Calculated properties

Within r²SCAN, rhombohedral Sc2Ag4In (R-3m) is found to have a Sc 3d orbital occupancy per atom of 1.9, a mean energy of the filled scandium 3d states measured from the Fermi level of -1.82 eV, an Ag 4d orbital occupancy per atom of 9.8, a mean energy of the filled silver 4d states measured from the Fermi level of -5.07 eV, an In 5s orbital occupancy per atom of 1.3 and a mean energy of the filled indium 5s states measured from the Fermi level of -6.02 eV.
Ta3Mo2Pt (P4/mmm) was studied in r²SCAN, where its average volume per atom equals 16.7 Å^3/atom.
Within r²SCAN, tetragonal LaIr2GaGe (P4/nmm) is found to have a volume-normalised absorption cross-section of a small spherical particle in water over 400–700 nm of 14 μm²/μm³ and a volume-normalised absorption cross-section of a small spherical particle in water over 700–1350 nm of 6.1 μm²/μm³.
Within r2SCAN+rVV10, orthorhombic Ca3Se2S (Immm) is found to have an elastic stiffness constant C44 of 31.5 GPa, an elastic stiffness constant C55 of 54.3 GPa and an elastic stiffness constant C66 of 31.7 GPa.